defect complex of Zn_In and H near the interface of amorphous HfO2 on amorphous In2O3 (z = 3.1 Å into amorphous In2O3, with z = 0 at interface 1) was studied in TASK (remark: one site in one model; the glass itself may hold the carrier; involves a charge at which the stack's own anions bond to each other; its depth differs with its charge; the same calculation in HSE06 missed its lab check), where its (+2/0) charge transition level above the VBM of amorphous In2O3 equals 0.42 eV.